DFT results

[r²SCAN] Sc₄PN₃ (Pm-3m) (remark: doubtful: the cell and its end members may not have kept one structure): ΔE_mix vs. Fm-3m ScN and Fm-3m ScP = 371.0 meV atom⁻¹